Within optB88-vdW, a neutral Li vacancy in Li2HgBr4 (P-42m) (28-atom cell) is found to have a net spin magnetic moment per cell of 0.998 μB and a maximum local spin moment of 0.193 μB.
Within SG4, the (110) face of tetragonal Hf2TaAu (P4/mmm, no. 123) (11.8 Å thick film) (remark: doubtful: it includes the strain energy of another functional's geometry) is found to have a specific surface energy of 2.11 J/m2.
Within SevenNet-0 (machine-learned potential), tetragonal Au5Ag4Zn (P4/mmm, no. 123) (remark: without LO-TO splitting) is found to have a highest-frequency Γ mode without LO–TO splitting of 146 cm^-1.
The point defect Mo_V in A15 V3Sn (Pm-3n, no. 223) (dopant: Mo, 8.33%) was studied in r2SCAN, where its density of electronic states g(E) within roughly 0.4 eV on either side of the Fermi level equals 1.144 states/eV per atom.
The point defect v_F⁰ (site 3 of 3) in monoclinic Pd2InF8 (C2/m, no. 12) (33-atom cell, chemical potentials of the pure elements) was studied in PET-MAD-S 1.6 (machine-learned potential), where its formation energy equals 2.92 eV.
Within r2SCAN, cubic HfTiZn2 (Fm-3m, no. 225) is found to have a density of electronic states g(E) within roughly 0.4 eV on either side of the Fermi level of 0.533 states/eV per atom.
In substituting for Ru in Ru2Al3 (I4/mmm) (1 in 10) was studied in revTPSS (remark: doubtful: it includes the strain energy of another functional's geometry), where its ΔE_sub equals 2.48 eV.
The point defect Sb_Mn in L10 manganese aluminum (1 in every 16 substituted) was studied in HSE06, where its density of electronic states g(E) within roughly 0.4 eV on either side of the Fermi level equals 0.394 states/eV per atom, its spin polarisation near the Fermi level equals -23.77 %, its net spin magnetic moment per cell equals 55.92 μB and its maximum local spin moment equals 4.131 μB.
Within PBEsol, the (110) surface of W5Mo3 (P4/mmm) (11.1 Å film) (remark: doubtful) is found to have a density of electronic states g(E) within roughly 0.2 eV on either side of the Fermi level of 0.784 states/eV per atom.
Within MACE-MPA-0 (machine-learned potential), trigonal SrRhO6I (P312, no. 149) is found to have a G_VRH of 36.07 GPa, a Young's modulus E in the Hill approximation of 93.83 GPa, an elastic stiffness coefficient c11 of 159.2 GPa, an elastic stiffness coefficient c12 of 67.90 GPa, an elastic stiffness coefficient c13 of 41.66 GPa and an elastic stiffness coefficient c33 of 107.7 GPa.
The point defect v_Sc⁰ in cubic Mg7Sc (Fm-3m, no. 225) (64-site supercell, μ_Sc at the Sc-rich limit) was studied in LAK (remark: doubtful: it includes the strain energy of another functional's geometry), where its formation energy equals 1.19 eV.
Within PBEsol, orthorhombic Ti3IrO (Cmcm, no. 63) is found to have a density of electronic states g(E) within roughly 0.4 eV on either side of the Fermi level of 0.672 states/eV per atom, a G_VRH of 96.61 GPa, a Young's modulus E in the Hill approximation of 251.5 GPa, a polycrystalline Poisson's ratio ν (Hill average) of 0.302, a longitudinal sound speed in the polycrystalline material of 6.184 km s⁻¹ and a polycrystalline shear wave velocity of 3.295 km s⁻¹.
The point defect Fe_Pd (site 2 of 2) in trigonal PtPd3Te8 (P-3m1, no. 164) (1 in every 9 substituted) was studied in HSE12, where its density of electronic states g(E) within roughly 0.4 eV on either side of the Fermi level equals 0.273 states/eV per atom.
Within PET-OMat-S (machine-learned potential), the point defect Ba_Cs in tetragonal Cs2AsBr5 (I4mm, no. 107) (1 in every 8 substituted) is found to have a ΔE_sub of -1.30 eV.
Within PBEsol, the point defect v_Tl⁰ (9-fold site) in orthorhombic Tl3FeCl5 (Fmmm, no. 69) (36 atoms/cell) is found to have a mean outward displacement of first-shell atoms from the defect site of 0.035 Å and a largest displacement magnitude among host-lattice atoms of 0.146 Å.
Rh21NiPt2 (Immm) was studied in PBEsol, where its heat of formation equals 0.01 eV/atom.
Within r²SCAN+D3(BJ)-ATM, the point defect Be_Mg (site 1 of 2) in rhombohedral MgBiO3 (R3, no. 146) (1 in every 8 substituted) is found to have a ΔE_sub of 2.15 eV.
The point defect Sb_S in tetragonal Ga2S2Te (I41md, no. 109) (1 in every 12 substituted) was studied in r²SCANh, where its theoretical energy gap between occupied and unoccupied states equals 0.000 eV.
The point defect v_Rb⁰ in orthorhombic RbHg2InTe4 (I222, no. 23) (32 atoms/cell) was studied in DD-RSH-CAM, where its theoretical maximum bandgap in the neighbourhood of the Fermi energy equals 1.598 eV and its maximum local spin moment equals 0.056 μB.
A (100)-cut slab of MnPd2Ga (thickness ≈ 8 Å, indexed as {110} in the underlying tetragonal cell) was studied in HSE06, where its vacuum work function equals 4.29 eV.
Within rMS-RPBEl, the (100) face of orthorhombic La5CoAu2 (Pbam, no. 55) (13.5 Å thick film) is found to have a vacuum work function of 2.39 eV.
The (100) face of tetragonal Ni6SbTe2 (I4mm, no. 107) (7.5 Å thick film) was studied in r2SCAN, where its vacuum work function equals 4.59 eV.
Within r²SCAN+SOC, the (101) surface of HfTi2Si2 (P4/mbm) (9.0 Å film) is found to have a density of electronic states g(E) within roughly 0.2 eV on either side of the Fermi level of 0.808 states/eV per atom.
Within HSEsol, Zr4GaN2S (P-6m2) is found to have a density of electronic states g(E) within roughly 0.4 eV on either side of the Fermi level of 0.329 states/eV per atom.